4H-SiC (P63mc), P on Si's site next to a vacancy of Si, 4H polytype, charge 0, Cs symmetry, atom: the defect's P, with 4 C as neighbours; HSE06 at r2SCAN's lattice (remark: the ground state's spin is unsure); Einstein wavenumber ν̃_E in the stiffest direction with the remaining atoms held fixed 527 cm^-1
gas-phase ligand exchange Cu(iPr-amd) + AlH(CH3)2 → CuH + Al(iPr-amd)(CH3)2, iPr-amd: N,N'-diisopropylacetamidinate; transition-state theory with Eckart tunneling on ωB97M-V//ωB97X-D3(BJ) (remark: not checked against measurements; in ωB97M-V at 300 °C it's limited by collisions, so only an upper bound; overstated, as the saddle lies below the reactants); log10 of the ratio of reaction rate to collision rate at 100 °C in the high-pressure limit 0.0; log10 of the ratio of reaction rate to collision rate at 200 °C in the high-pressure limit 0.0; log10 of the ratio of reaction rate to collision rate at 300 °C in the high-pressure limit 0.0; log10 of the ratio of reaction rate to collision rate at 400 °C in the high-pressure limit 0.0
an isolated pair of neutral C and Y atoms, lowest electronic state found, spin-unrestricted; scalar-relativistic r2SCAN; difference between the numbers of majority- and minority-spin electrons at 1.5 Å 1; difference between the numbers of majority- and minority-spin electrons at 1.6 Å 1
gas-phase reaction Al(NMe2)2 → Al(NMe2) + NMe2; a collision-limit estimate on ωB97M(2)//PBE0-D3(BJ) (remark: not checked against measurements); log10 of the upper-bound first-order rate constant (s⁻¹) in the high-pressure limit at 200 °C -2.5; log10 of the upper-bound first-order rate constant (s⁻¹) in the high-pressure limit at 300 °C 1.2; log10 of the upper-bound first-order rate constant (s⁻¹) in the high-pressure limit at 400 °C 3.8
amorphous In-Zn mixed oxide with a molar In-to-Zn ratio of 2:1, O atom (bonded to 3 In at 2.04 to 2.15 Å), defect-free, melt-quenched sample 1; r2SCAN (remark: such values missed their lab check; a learned potential made the glass); C_Q(¹⁷O) 4.59 MHz; EFG tensor asymmetry 0.49
Ru(acac)2(CO)2 adsorbed on Ru(0001) precovered with 5.0 H per nm², 1.59 nm² cell, acac: acetylacetonate; r2SCAN+rVV10//rev-vdW-DF2 (remark: the same calculation in rev-vdW-DF2 missed its lab check on clean surfaces; the search may have missed a lower arrangement of the layer); energy of adsorption (negative = exothermic) -3.43 eV; change in E<sub>ads</sub> with respect to the pristine surface (positive = less strongly bound) 0.27 eV
amorphous In-Ga-Zn oxide (In:Ga:Zn = 1:3:2), O atom (bonded to 2 Ga and 2 Zn; to 2 Ga and 1 Zn without the defect; 3.08 Å from the defect) at an O vacancy (charge +2; the missing O was bonded to 1 In and 2 Ga; nearest metals Ga at 2.2 Å, In at 2.6 Å, Ga at 3.0 Å, Zn at 3.4 Å and In at 3.5 Å); r2SCAN (remark: not checked against measurements; a learned potential made the glass; includes a lasting rearrangement of the glass; without the cell's charged background, about 0.2 eV higher per unit of positive charge; with the core hole its sign may differ); initial-state O 1s core-level binding energy shift relative to the O average in the defect-free film 0.28 eV; O 1s binding energy shift without final-state effects, relative to the same atom in the absence of the defect 0.17 eV
amorphous InGaZnO4 (cooled at 270 K/ps), Ga atom (bonded to 4 O; 2.33 Å from the defect) at interstitial H (charge +1; as a hydroxyl; nearest metals Ga at 2.3 Å, Zn at 2.5 Å, Zn at 2.7 Å, In at 2.8 Å and In at 3.5 Å); LAK on r2SCAN geometries (remark: such values missed their lab check; a learned potential made the glass; includes a lasting rearrangement of the glass); quadrupole interaction constant C_Q of the ⁷¹Ga nucleus 6.6 MHz
isolated neutral O–Hf diatomic system, lowest electronic state found, unrestricted calculation; scalar-relativistic r2SCAN; total spin squared ⟨S²⟩ at an interatomic distance of 1.1 Å 0.59; total spin squared ⟨S²⟩ at an interatomic distance of 1.2 Å 0.41; total spin squared ⟨S²⟩ at an interatomic distance of 1.3 Å 0.33; total spin squared ⟨S²⟩ at an interatomic distance of 1.4 Å 0.31; total spin squared ⟨S²⟩ at an interatomic distance of 1.5 Å 0.34
gas-phase reaction Si(OEt)4 → Si(OH)(OEt)3 + C2H4; PBE0-D3(BJ) (remark: not checked against measurements); enthalpy change of the reaction at 298 K 69.8 kJ/mol; molar reaction entropy Δ_rS_m at 298 K and 1 bar 179 J/(mol K)
monoclinic Ga<sub>2</sub>O<sub>3</sub>, point defect C<sub>O</sub>, O site in a shell of 3 Ga, mean radius 1.87 Å, charge states +5 and +4 with net moments of 1 μB and 0 μB respectively; DD-r2SCAN (remark: it has rearranged away from the named sites; the same atoms are lower as another defect; an unsure charge correction; such values missed their lab check); vertical emission energy for radiative electron capture at charge state +5 1.81 eV
Sc-substituted GaN in the layered hexagonal phase, kept flat, with Sc at 16.7% cation-site occupancy, on a wurtzite-phase (0001) template at -2% epitaxial strain, single quasirandom Ga<sub>40</sub>Sc<sub>8</sub>N<sub>48</sub> supercell; r2SCAN+rVV10; Ga effective coordination number 3.1; mean bond length at Ga sites 1.822 Å; Sc effective coordination number 3.9; mean bond length at Sc sites 2.023 Å; N effective coordination number 3.0; mean bond length at N sites 1.843 Å